{"compound": "H/Si0.5Ge0.5(100)-p(2×2) (buckled dimers) at 3.3 H nm⁻², from the clean surface", "system": "1.23 nm² surface cell", "method": "r2SCAN+rVV10", "remark": "from a provisional projection; one random arrangement of the alloy", "ICOHP before modification, averaged over the intact back bonds to the Ge and Si neighbors of surface Si that goes on to bind 1 added H [eV]": -5.57, "mean ICOHP of the unbroken Si–Ge and Si–Si backbonds after surface modification (surface Si bound to 1 of the added H atoms) [eV]": -5.29}